Al2 Ga3 N2 Sb3 (I-4m2, No. 119) / PBEsol / E_form: -0.03 eV atom⁻¹
C4H6N10 (P21/c) / rev-vdW-DF2 (remark: doubtful: it includes the strain energy of another functional's geometry) / E_form: 0.03 eV atom⁻¹